Calculated properties

r2SCAN predicts that Ce-doped MgZnO2 (Pmc2₁), 6.25% Ce_Zn, 1.3×10²¹ cm⁻³ (ordered alloy, periodically repeated neutral dopants, lattice constants fixed at the undoped r2SCAN values, no SOC) (remark: not checked against measurements; dopant states pin the Fermi level, so the carrier count is an estimate) has a mean position of the majority-spin Ce d resonance in the conduction band with respect to the valence band top of 6.18 eV, a minimum energy of the spin-majority Ce d level in the CB, measured from the valence band maximum of 6.03 eV, an E_top − E_VBM of the majority-spin Ce d resonance in the conduction band of 6.52 eV, a filling of the majority-spin cerium d level in the conduction band of 0.0 % and a Ce character of the majority spin Ce d-derived conduction-band level of 50 %.